Computed values

- a-InGaZnO4 at a low density of 5.53 g/cm³, O atom (bonded to 2 Ga and 1 Zn at 1.86 to 1.96 Å), pristine, quenched model 4: LAK on r2SCAN geometries (remark: such values missed their lab check; a learned potential made the glass) ¹⁷O quadrupole coupling constant (C_Q) 5.35 MHz
- amorphous In-Ga-Zn-O (In:Ga:Zn = 3:1:2), O atom (bonded to 2 In and 2 Ga at 1.91 to 2.28 Å), pristine, quenched model 2: HSE06 on r2SCAN geometries (remark: such values missed their lab check; a learned potential made the glass) ¹⁷O quadrupole coupling constant (C_Q) -2.61 MHz
- amorphous In-Ga-Zn oxide (In:Ga:Zn = 2:1:3), O atom (bonded to 2 In, 1 Ga and 1 Zn at 1.93 to 2.27 Å), defect-free, quenched sample 1: HSE06 on r2SCAN geometries (remark: such values missed their lab check; a learned potential made the glass) ¹⁷O quadrupole coupling constant (C_Q) -2.45 MHz
- amorphous In-Ga-Zn-O (In:Ga:Zn = 2:1:1), O atom (bonded to 1 In, 1 Ga and 1 Zn; 3.40 Å from the defect) at interstitial H (charge -1; as H on metal; nearest metals Zn at 1.6 Å, In at 2.0 Å, In at 2.4 Å, Zn at 2.8 Å and Ga at 3.7 Å): LAK on r2SCAN geometries (remark: such values missed their lab check; a learned potential made the glass; usually not the lowest form at this charge; includes a lasting rearrangement of the glass) ¹⁷O quadrupole coupling constant (C_Q) 5.78 MHz
- amorphous In-Ga-Zn-O (In:Ga:Zn = 4:1:1), O atom (bonded to 1 In, 1 Ga and 1 Zn; 3.08 Å from the defect) at an O vacancy (charge 0; the missing O was bonded to 1 In, 1 Ga and 2 Zn; nearest metals Ga at 1.6 Å, In at 1.7 Å, Zn at 2.4 Å, Zn at 2.5 Å and Zn at 3.5 Å): LAK on r2SCAN geometries (remark: such values missed their lab check; a learned potential made the glass) ¹⁷O quadrupole coupling constant (C_Q) -3.44 MHz